TiCrCN in P4/mmm was studied in MACE-MPA-0 (machine-learned potential) (remark: not the ground state; without LO-TO splitting), where its highest zone-center phonon equals 395 cm⁻¹.
Within SevenNet-l3i5 (machine-learned potential), LiAg2 in P2/m (remark: without LO-TO splitting) is found to have a highest zone-center phonon of 353 cm⁻¹.
Within PBEsol, the vanadium cobalt silicide VCoSi in F-43m (remark: without LO-TO splitting) is found to have a highest zone-center phonon of 373 cm⁻¹.
the indium gallium aluminum antimonide In₂GaAlSb₄ in P-42m was studied in MACE-MPA-0 (machine-learned potential) (remark: without LO-TO splitting), where its highest zone-center phonon equals 281 cm⁻¹.